First-principles data

crystal & symmetry & theory & result \\
\hline
cadmium arsenate (Cd$_{3}$(AsO$_{4}$)$_{2}$) & P$\bar{1}$, #2 & r²SCAN & electron effective mass m$_{e}$* at 4° to [110] 0.28 m0; electron effective mass m$_{e}$* at 17° to [1$\bar{1}$$\bar{1}$] 0.30 m0; electron effective mass m$_{e}$* at 20° to [1$\bar{1}$1] 0.33 m0 \\
TlHgAs3S6 & P21/c & r²SCAN & CB effective mass m$_{e}$* at 3° from the a* direction 0.59 m0; electron effective mass m$_{e}$* at 3° from c 0.67 m0; b-axis electron effective mass 1.2 m0 \\
MgMnSnO$_{4}$ & Imma, #74 & r²SCAN+U & m$_{e}$*[001] 0.32 m0; b-axis electron effective mass 0.32 m0; m$_{e}$*[100] 0.33 m0 \\
BiCd$_{4}$O(BO$_{3}$)$_{3}$ & Cm, #8 & r²SCAN & electron effective mass at 4° from the normal to the ab plane 0.64 m0; effective mass of electrons at an angle of 4° to the crystallographic a axis 1.4 m0; b-axis electron effective mass 1.8 m0 \\
RbNb$_{3}$VCl$_{11}$ & Pnma, #62 & r²SCAN+U & b-axis electron effective mass 29 m0; m$_{e}$*[100] 40 m0 \\
Fe(BC$_{4}$N$_{4}$)$_{2}$·2H$_{2}$O & I$\bar{4}$2d, #122 & r²SCAN+rVV10 & effective mass of conduction electrons within the a–b plane 33 m0; m$_{e}$*[001] 42 m0 \\
BaCaI4 & P2/m & r²SCAN+rVV10 & b-axis electron effective mass 0.55 m0; m$_{e}$*[001] 0.56 m0; m$_{e}$*[100] 1.5 m0 \\
KAuS$_{5}$ & Ibam, #72 & r²SCAN & b-axis electron effective mass 0.63 m0; m$_{e}$*[001] 0.85 m0; m$_{e}$*[100] 5.9 m0 \\